Simulation summary

1. La4N2O3 (Pnnm, orthorhombic): r2SCAN+D3(BJ)-ATM (remark: without LO-TO splitting) highest phonon wavenumber at q = 0 (without LO–TO splitting) 590 cm⁻¹
2. SnSiC2 (P63mc): PBE+D3(BJ) CBM effective mass 0.31 m_e
3. intermetallic PdNi3Sn4 (Pm, monoclinic), +3% biaxial strain in the (100) plane, other dimensions held: PBEsol calculated energy gap 0.00 eV
4. TiSi3O8 (C2/m, monoclinic), on the lattice of GeSi3O8: revTPSS calculated direct band gap 1.853 eV
5. titanium iridium nickel silicide (Ti2IrNiSi2) (Pmn21, orthorhombic), -3% biaxial strain in the (100) plane: r2SCAN a 3.846 Å, b lattice parameter 6.032 Å, lattice parameter c 6.917 Å, mass density 8.336 g/cm³, mean nearest-neighbour (NN) spacing 2.401 Å, distance from iridium to the closest atom in its first coordination shell 2.343 Å
6. intermetallic Mo3Ag (Pm-3m, cubic): EAM (force field) Hill shear modulus 47.52 GPa, Hill-averaged Young's modulus 129.2 GPa, C11 190.1 GPa, C12 135.3 GPa, C44 68.73 GPa, VRH Poisson's ratio 0.360
7. cadmium gold antimonide (CdAuSb) (P4/nmm, tetragonal), at 4 GPa: LDA average volume per atom 22.7 A^3/atom
8. intermetallic W3Mo (C2/m, monoclinic), Immm order: PBEsol average volume per atom 15.6 A^3/atom
9. HfZrO4 (Pmmn), -3% biaxial strain in the (001) plane, other dimensions held: PET-MAD-S 1.6 (machine-learned potential) E(ε) − E(0) 40.84 meV atom⁻¹, mean in-plane normal stress in the tension-positive convention -20.71 GPa
10. TaNb2AsO10 (Amm2): optB88-vdW calculated direct band gap 3.137 eV
11. vanadium molybdenum carbide (VMoC) (P3m1, trigonal): PBE calculated energy gap 0.00 eV [experiment: VMoC (hexagonal): band gap 0 eV (a metal, no gap)]
12. potassium sodium nickel fluoride (KNaNiF4) (Fmm2, orthorhombic): PBE (remark: doubtful) CBM effective mass 8.57 m_e
13. intermetallic Ni7Au (P4/mmm, tetragonal): SevenNet-l3i5 (machine-learned potential) average volume per atom 11.7 A^3/atom
14. MoSSe (P-6m2, hexagonal), -0.75% biaxial strain in the (0001) plane: GFN1-xTB (tight binding) (remark: doubtful: it relaxed to a cell whose proportions differ from the given one's by over 8%) E(ε) − E(0) 1.140 meV atom⁻¹, mean in-plane normal stress in the tension-positive convention -1.302 GPa
15. gold indium selenide (AuInSe2) (I4/mcm, tetragonal): PBEsol (remark: doubtful) density of states within about 0.2 eV of the Fermi energy 0.181 states/eV per atom
16. Cd2SSe (P63mc, hexagonal): HSE06 calculated direct band gap 1.759 eV